{"compound": "the reaction Mo((CH3)3CN)2(N(CH3)2)2* → Mo((CH3)3CN)(N(CH3)2)2* + (CH3)3CN* on Mo/N-terminated β-Mo2N(001)", "method": "rev-vdW-DF2", "remark": "the program warned about an electronic state", "r(Mo···N) of the scissile bond in the transition structure [angstrom]": 3.48, "absolute value of the transition-state imaginary frequency, frozen slab [cm-1]": 124, "Bader charge on the adsorbate in the transition state (net) [e]": -1.51, "zero-point energy contribution to the forward activation barrier [eV]": -0.02}